DFT results

Within SevenNet-0 (machine-learned potential), Ir₂RhNiAl₄ (P4mm) is found to have a formation energy from the elements of -0.91 eV per atom.

HfTa3Si4 (Pmm2) was studied in DFT-PBE, where its formation energy from the elements equals -0.29 eV per atom.